{"formula": "stannous tungstate", "sg": "No. 109", "xc": "PBEsol", "remark": "doubtful: the cell and its end members may not have kept one structure", "energy of mixing from SnO2 and WO2 in the P42/mnm structure [meV/atom]": 106.4}